The band of the bend of SiH bonded to three Si (4 modes per cell) at the reacting site before the step SiH3* → SiH* + H2(g) (at two bonded surface atoms (Si-SiH3 and Si-H)) on Si(110) slab with H atoms on the remaining surface sites (simulation cell of 1.3 nm²) was studied in DFT (PBEsol) (remark: not checked against measurements; rough, from few k-points), where its absolute IR intensity A per cell (E ∥ surface, both directions summed) equals 1000 km/mol.
Within rev-vdW-DF2, the band of the bend of OH bonded to Si (mixed with the rock of CH3 bonded to N; the highest in wavenumber of 3 such; one mode per cell) at the reacting site before the step O-H* + O-SiMe2(NMe2)* → (O)2SiMe2* + HNMe2 (earlier: SiMe2(NMe2)2 binds at O-H and loses NMe2 as HNMe2) on a-SiO2 (4.1 OH/nm²) (simulation cell of 1.5 nm²) (remark: not checked against measurements; one small patch, and a learned potential made the glass) is found to have a surface-normal component of the infrared intensity per cell of 4.8 km/mol.